First-principles data

## scission of surface-bound CH3NH2 into surface-bound CH3 and NH2 on Ru(0001)
harmonic transition-state theory on rev-vdW-DF2 results
remark: this method missed its lab check on barriers
log10 of the forward rate coefficient in s⁻¹ at 200 °C: -6.5
log10 of the forward rate coefficient in s⁻¹ at 300 °C: -3.0
log10 of the forward rate coefficient in s⁻¹ at 400 °C: -0.5
common logarithm of the rate constant of the back reaction in s⁻¹ per site, at 300 °C and unit coverages: -7.7
common logarithm of the reaction probability per molecule striking the surface from the gas at 300 °C: -8.2

## *Ta(C2H5)F4 → *TaF4 + *C2H5 on the Al-terminated (110) facet of Al3Ta
harmonic transition-state theory on r2SCAN+rVV10//rev-vdW-DF2 results
remark: the same calculation in rev-vdW-DF2 missed its lab check on barriers; the saddle has no imaginary mode on a rigid slab; the saddle is mainly another motion than the bond's breaking
log10 of the forward rate coefficient in s⁻¹ at 200 °C: 6.6
log10 of the forward rate coefficient in s⁻¹ at 300 °C: 7.7
log10 of the forward rate coefficient in s⁻¹ at 400 °C: 8.5
common logarithm of the rate constant of the back reaction in s⁻¹ per site, at 300 °C and unit coverages: 7.3

## the reaction CH3* + O* → CH2* + OH* on Ir(111)
harmonic transition-state theory on RPBE//rev-vdW-DF2 results
common logarithm of the rate constant of the forward reaction in s⁻¹ per site, at 200 °C and unit coverages: -1.8
common logarithm of the rate constant of the forward reaction in s⁻¹ per site, at 300 °C and unit coverages: 0.7
common logarithm of the rate constant of the forward reaction in s⁻¹ per site, at 400 °C and unit coverages: 2.4
common logarithm of the rate constant of the back reaction in s⁻¹ per site, at 300 °C and unit coverages: 3.6

## surface step SiHOC(CH3)(CHC(CH3)(O))* → SiOC(CH3)(CHC(CH3)(O))* + H* on the Mo(111) surface
harmonic transition-state theory on r2SCAN+rVV10//rev-vdW-DF2 results
remark: the same calculation in rev-vdW-DF2 missed its lab check on barriers; the barrier may be far too high, as the path may not begin at the reactant's lowest pose
log10 of the forward rate coefficient in s⁻¹ at 200 °C: 10.9
log10 of the forward rate coefficient in s⁻¹ at 300 °C: 11.4
log10 of the forward rate coefficient in s⁻¹ at 400 °C: 11.7
common logarithm of the rate constant of the back reaction in s⁻¹ per site, at 300 °C and unit coverages: 8.5